With harmonic transition-state theory on r2SCAN+rVV10//rev-vdW-DF2, we obtain for the reaction MoHCp(CO)* → MoH(Cp)* + CO* on Mo(110) (remark: the same calculation in rev-vdW-DF2 missed its lab check on barriers; only an estimate, as no saddle converged; further bonds break past the saddle) a log10 k_fwd (s⁻¹) at 200 °C of 3.2, a log10 k_fwd (s⁻¹) at 300 °C of 5.0, a log10 k_fwd (s⁻¹) at 400 °C of 6.3 and a log10 of the reverse rate coefficient in s⁻¹ per surface site at 300 °C, for unit coverages of the reacting species of 9.5. With harmonic transition-state theory on r2SCAN+rVV10//rev-vdW-DF2, we obtain for the reaction Ru(C2H5)Cp(CO)2* → RuCp(CO)2* + C2H5* on Ru(0001) (remark: the same calculation in rev-vdW-DF2 missed its lab check on barriers) a log10 k_fwd (s⁻¹) at 200 °C of 9.8, a log10 k_fwd (s⁻¹) at 300 °C of 10.3, a log10 k_fwd (s⁻¹) at 400 °C of 10.8, a log10 of the reverse rate coefficient in s⁻¹ per surface site at 300 °C, for unit coverages of the reacting species of -2.2 and a log10 of the reaction probability per gas-surface collision at 300 °C of 0.0. With harmonic transition-state theory on rev-vdW-DF2, we obtain for the reaction Mo((CH3)3CN)2(N(CH3)2)N* → Mo((CH3)3CN)2(N(CH3)2)* + N* on Mo/N-terminated β-Mo2N(001) (remark: this method missed its lab check on barriers; the program warned about an electronic state) a log10 k_fwd (s⁻¹) at 200 °C of 2.4, a log10 k_fwd (s⁻¹) at 300 °C of 4.3, a log10 k_fwd (s⁻¹) at 400 °C of 5.6 and a log10 of the reverse rate coefficient in s⁻¹ per surface site at 300 °C, for unit coverages of the reacting species of 2.4. Calculations on CH2CH(CH2)O(ads) → CH2CHCH2(ads) + O(ads) on the Ir(211) surface with harmonic transition-state theory on optB88-vdW//rev-vdW-DF2 (remark: the same calculation in rev-vdW-DF2 missed its lab check on barriers) yield a log10 k_fwd (s⁻¹) at 200 °C of 6.3, a log10 k_fwd (s⁻¹) at 300 °C of 7.6, a log10 k_fwd (s⁻¹) at 400 °C of 8.5 and a log10 of the reverse rate coefficient in s⁻¹ per surface site at 300 °C, for unit coverages of the reacting species of -6.3. With harmonic transition-state theory on r2SCAN+rVV10//rev-vdW-DF2, we obtain for the dissociation of adsorbed SiHCH3 into adsorbed SiCH3 and adsorbed H on the Ru/Si-terminated (110) surface of CsCl-type RuSi (remark: the same calculation in rev-vdW-DF2 missed its lab check on barriers) a log10 k_fwd (s⁻¹) at 200 °C of 9.6, a log10 k_fwd (s⁻¹) at 300 °C of 10.3, a log10 k_fwd (s⁻¹) at 400 °C of 10.9 and a log10 of the reverse rate coefficient in s⁻¹ per surface site at 300 °C, for unit coverages of the reacting species of 10.0. With harmonic transition-state theory on r2SCAN+rVV10//rev-vdW-DF2, we obtain for the reaction Ta(NH)Cl3* → TaNCl3* + H* on N-terminated ε-TaN(10-11) (remark: the same calculation in rev-vdW-DF2 missed its lab check on barriers) a log10 k_fwd (s⁻¹) at 200 °C of 6.6, a log10 k_fwd (s⁻¹) at 300 °C of 7.8, a log10 k_fwd (s⁻¹) at 400 °C of 8.7 and a log10 of the reverse rate coefficient in s⁻¹ per surface site at 300 °C, for unit coverages of the reacting species of -2.1. Calculations on the reaction Ni(CH3CH(CH2)NCHCHNCH(CH3)CH3)(iPr-dad)* → Ni(iPr-dad)* + CH3CH(CH2)NCHCHNCH(CH3)CH3* on Ni-terminated δ-Ni2Si(100) (axes b < a < c) (iPr-dad: 1,4-diisopropyl-1,4-diazabutadiene) with harmonic transition-state theory on rev-vdW-DF2 (remark: this method missed its lab check on barriers; the barrier may be too low, as DFT didn't follow the whole path) yield a log10 k_fwd (s⁻¹) at 200 °C of 10.0, a log10 k_fwd (s⁻¹) at 300 °C of 10.7, a log10 k_fwd (s⁻¹) at 400 °C of 11.2 and a log10 of the reverse rate coefficient in s⁻¹ per surface site at 300 °C, for unit coverages of the reacting species of 3.3. With harmonic transition-state theory on RPBE//rev-vdW-DF2, we obtain for the reaction Rh(cod)(Cp)* + O* → Rh(cod)* + cyclo[CH(O)CHCHCHCH]* on Rh(111) precovered with 5.1 O per nm² (1.57 nm² cell, cod: 1,5-cyclooctadiene) (remark: the path may rise further; only an estimate, as no saddle converged; may be too fast, as any rise to the separated fragments isn't counted) a log10 of the forward rate constant in site⁻¹ s⁻¹ at 200 °C and unit coverages of 1.0, a log10 of the forward rate constant in site⁻¹ s⁻¹ at 300 °C and unit coverages of 2.9 and a log10 of the forward rate constant in site⁻¹ s⁻¹ at 400 °C and unit coverages of 4.3. Calculations on the reaction CH2OH* → HCHO* + H* on Si-terminated NiSi2(111) with harmonic transition-state theory on RPBE//rev-vdW-DF2 yield a log10 k_fwd (s⁻¹) at 200 °C of 1.3, a log10 k_fwd (s⁻¹) at 300 °C of 3.2, a log10 k_fwd (s⁻¹) at 400 °C of 4.4 and a log10 of the reverse rate coefficient in s⁻¹ per surface site at 300 °C, for unit coverages of the reacting species of 2.1. Calculations on the reaction star-C4* → CCC* + C* on Si-terminated C54-TiSi2(111) (star-C4: three bare carbon atoms around a fourth) with harmonic transition-state theory on RPBE//rev-vdW-DF2 (remark: the surface itself rearranges) yield a log10 k_fwd (s⁻¹) at 200 °C of 2.6, a log10 k_fwd (s⁻¹) at 300 °C of 4.5, a log10 k_fwd (s⁻¹) at 400 °C of 5.8 and a log10 of the reverse rate coefficient in s⁻¹ per surface site at 300 °C, for unit coverages of the reacting species of 3.8. Calculations on the reaction SiC* → C* + Si* on Al-terminated θ-CuAl2(001) with harmonic transition-state theory on r2SCAN+rVV10//rev-vdW-DF2 (remark: the same calculation in rev-vdW-DF2 missed its lab check on barriers; the saddle has no imaginary mode on a rigid slab) yield a log10 k_fwd (s⁻¹) at 200 °C of 6.3, a log10 k_fwd (s⁻¹) at 300 °C of 7.4, a log10 k_fwd (s⁻¹) at 400 °C of 8.2 and a log10 of the reverse rate coefficient in s⁻¹ per surface site at 300 °C, for unit coverages of the reacting species of 4.0. Calculations on the reaction Al(CH3CH(CH2)CH3)2* → Al(CH3CH(CH2)CH3)* + CH3CH(CH2)CH3* on Al-terminated γ-TiAl(110) with harmonic transition-state theory on rev-vdW-DF2 (remark: this method missed its lab check on barriers; no saddle, as the path falls straight to the products) yield a log10 k_fwd (s⁻¹) at 200 °C of 12.6, a log10 k_fwd (s⁻¹) at 300 °C of 12.5, a log10 k_fwd (s⁻¹) at 400 °C of 12.5 and a log10 of the reverse rate coefficient in s⁻¹ per surface site at 300 °C, for unit coverages of the reacting species of 11.1. With harmonic transition-state theory on optB88-vdW//rev-vdW-DF2, we obtain for the reaction MoF6* + SiH3* → MoF5* + SiH3F* on Si-terminated hexagonal MoSi2(10-11) (remark: the same calculation in rev-vdW-DF2 missed its lab check on barriers; the surface itself rearranges; only an estimate, as no saddle converged; further bonds break past the saddle) a log10 of the forward rate constant in site⁻¹ s⁻¹ at 200 °C and unit coverages of -7.5, a log10 of the forward rate constant in site⁻¹ s⁻¹ at 300 °C and unit coverages of -4.1, a log10 of the forward rate constant in site⁻¹ s⁻¹ at 400 °C and unit coverages of -1.6 and a log10 of the reverse rate coefficient in s⁻¹ per surface site at 300 °C, for unit coverages of the reacting species of -6.0.